Calculations on the band of the C-C stretch of CH bonded to two C and Hf (mixed with the bend of CH bonded to two C and Hf; the highest in wavenumber of 3 such; 2 modes per cell) at the reacting site after the step O-H* + Hf(MeCp)2Me(OMe) → O-Hf(MeCp)2(OMe)* + CH4 on Q³ α-cristobalite SiO2(101) surface (4.9 SiOH nm⁻²) (slab model with a cell area of 1.6 nm²) with rev-vdW-DF2 (remark: not checked against measurements; the product may have lower forms) yield an infrared intensity (per cell, field normal to the surface) of 1.3 km/mol.
Calculations on the band of the rock of CH2 bonded to C and N (mixed with the rock of CH3 bonded to C; the higher in wavenumber of 2 such; one mode per cell) at the reacting site after the step N-H* + Hf(NEtMe)4 → N-Hf(NEtMe)3* + HNEtMe on (0001)-oriented β-Si3N4 with 6.0 NH2 and 6.0 NH surface species per nm² (slab model with a cell area of 1.5 nm²) with rev-vdW-DF2 (remark: not checked against measurements; the product may have lower forms) yield an infrared intensity (per cell, field normal to the surface) of 0.0 km/mol.
Calculations on the band of the symmetric B-Cl stretch of Cl bonded to B (mixed with the motion of the slab's own bonds; Si-B stretch of B bonded to two Cl and Si; one mode per cell) at the reacting site after the step Si-H* + BCl3 → Si-BCl2* + HCl on Si(100)-(2×1)-H phase with all dimers doubly occupied as H–Si–Si–H (slab model with a cell area of 1.2 nm²) with DFT (PBEsol) (remark: not checked against measurements; the product may have lower forms; less sure, as it couples to atoms that were held) yield an infrared intensity (per cell, field normal to the surface) of 2.6 km/mol.